CuTcHf2 [Fm-3m, no. 225] by r2SCAN meta-GGA → V/N 17.0 Å³ per atom
BiTeI [Pnma, no. 62] by r2SCAN+rVV10 → V/N 37.1 Å³ per atom